formula	symmetry	case	theory	remark	result
IrSn₂	-	film with its surfaces parallel to the (311) planes, thickness ≈ 8 Å	PBEsol	-	lattice constant a 4.489 Å; b 14.89 Å; mean nearest-neighbour (NN) spacing 2.643 Å; geometric thickness (center to center of the outermost atoms) 6.588 Å
TiGeO4	-	(100) film, about 9 Å thick (on the ordered crystal's own axes), with Nb for the outermost Ti	HSE12s+SOC	doubtful: this k-mesh is coarse for a metal	WF 4.45 eV
Al₃N₂P	Cm	P_{Al}⁰ (site 5 of 6), periodic cell with 36 atoms	r²SCAN	-	displacement d_max of the most displaced host atom 0.205 Å
Hf6RuAl2	P-62m	-	LDA	-	D(E) averaged from about 0.4 eV below to about 0.4 eV above E_F 0.965 states/eV per atom
Ba₆PtSb₂	P31m	Pb_{Sb}, substituted fraction x = 1/6	MS-PBEl	doubtful: it includes the strain energy of another functional's geometry	substitutional energy 0.89 eV
Rb₂NaMnH₆	P3̄m1	-	r2SCAN+SOC	-	largest atomic spin magnetic moment 2.082 μB; largest single-atom μ_orb (magnitude) 0.013 μB
Cd₂OTe	I4̄2d	(110) slab, slab thickness = 6.1 Å	N12-SX	doubtful: this k-mesh is coarse for a metal	valence band maximum below the vacuum level 5.54 eV
IrPd₅	P6̄m2	(112̄0) slab, slab thickness = 6.8 Å	vdW-DF3-opt2	-	D(E) averaged from about 0.2 eV below to about 0.2 eV above E_F 1.967 states/eV per atom
KCdIrCl₆	C2	-	r²SCAN	-	computed bandgap energy 2.53 eV
TiNb₄Ge₃	I4/mcm	(101) slab, slab thickness = 11.2 Å	MS1	doubtful: it includes the strain energy of another functional's geometry	specific surface energy 1.99 J/m2
SrGaSi	P6̄m2	-	r²SCAN	-	heat of formation -0.55 eV atom⁻¹
ordered Rb₀.₅Li₀.₅Cl	Cmcm	Se_{Cl} (4-fold site), substituted fraction x = 1/24	HSE06	-	substitutional energy 3.04 eV
PdAuNiSn₂	P3m1	-	PBEsol	-	D(E) averaged from about 0.2 eV below to about 0.2 eV above E_F 0.409 states/eV per atom; Hill shear modulus 23.54 GPa; Young's modulus E in the Hill approximation 66.40 GPa; C11 157.7 GPa; C12 118.2 GPa; C13 89.34 GPa
K₄Ba₄Hg₄BiSb₃	P4̄3m	-	HSE06	-	heat of formation -0.74 eV atom⁻¹
ordered Zn₀.₅Cd₀.₅SnSCl₂	C2/m	-	r²SCAN	doubtful: it includes the strain energy of another functional's geometry	heat of formation -1.00 eV atom⁻¹
beta-sodium azide	-	-	PBEsol	-	computed largest gap near E_F 4.022 eV; computed electronic gap between occupied and empty levels 4.022 eV
CaScSb	I4/mmm	-	OFR2	-	D(E) averaged from about 0.2 eV below to about 0.2 eV above E_F 1.083 states/eV per atom
Na₂MgSnSe₄	I4̄	(100) slab, slab thickness = 10.3 Å	PBEsol	-	EA 4.11 eV
MgLa2Y	C2/m	-	HSE06	-	computed bandgap energy 0.00 eV
Sr2CaAg6	P6/mmm	(10-10) surface, 21.2 Å film	r²SCAN	-	specific surface energy 0.77 J/m2
ordered Ta₀.₅Nb₀.₅Sn₂	I4/mcm	Pb_{Sn}, substituted fraction x = 1/16	HSE06	-	D(E) averaged from about 0.4 eV below to about 0.4 eV above E_F 0.436 states/eV per atom
ordered Sc₀.₃₇₅Ga₀.₃₇₅Al₀.₂₅N	P4̄	Liᵢ⁰, periodic cell with 32 atoms	HSE06	-	computed largest gap near E_F 3.908 eV; computed electronic gap between occupied and empty levels 0.000 eV
Pd₈SbSe₂	C2/m	(110) slab, slab thickness = 7.7 Å	r²SCAN	-	mean nearest-neighbour (NN) spacing 2.475 Å; separation of the film's two opposite outermost atomic planes 7.502 Å; shortest interatomic distance d_min 2.418 Å
La₄PtSeS₂	P2/m	V_{La}⁰ (next to 1 Pt, 3 S and 2 Se), periodic cell with 32 atoms	r2SCAN+D3(BJ)+SOC	-	D(E) averaged from about 0.4 eV below to about 0.4 eV above E_F 0.648 states/eV per atom